First-principles data

According to rev-vdW-DF2, Ti(CH3)2Cp2 adsorbed on Si-terminated C54-TiSi2(111) precovered with 8.8 Si per nm² (surface cell area 1.82 nm²) (remark: a pose with a barely broken bond is lower; an adsorbed state may be short-lived; the search may have missed a lower arrangement of the layer) has a longest intra-adsorbate Ti-C bond length of 2.46 Å and a longest C-C bond length in the adsorbate of 1.43 Å.
According to rev-vdW-DF2, Ti(CH3)(NH3)Cp2 adsorbed on N/Ti-terminated TiN(100) has a longest intra-adsorbate Ti-C bond length of 2.44 Å, a longest C-C bond length in the adsorbate of 1.43 Å and a d(Ti–N) in the adsorbate of 2.27 Å.